First-principles data

1. P at the Σ5 (001) twist grain boundary in fcc Rh, 1.38 solute atoms per nm²: RPBE (remark: the same calculation in r2SCAN missed its lab check) segregation energy at the most stable site, relative to the most stable site in bulk Rh (negative = bound) -1.29 eV